First-principles data

compound, system, theory, remark, spacing of the atomic planes bounding the van der Waals gap [Å], electrostatic potential step Δφ across the slab (vacuum above minus below) [mV], ω_shear (rigid layers) [cm-1], rigid-layer LBM frequency [cm-1], areal density of electrons transferred from the bottom to the top layer [×10¹² cm⁻²]
"HfSe2 under ZrSSe (Se-Zr-S from the bottom), AbC AcB-stacked bilayer", "sites lettered from the bottom, anions in capitals, strained to a common lattice", r2SCAN+rVV10, not checked against measurements, 3.186, 110.0, 13.4, 30.3, -0.68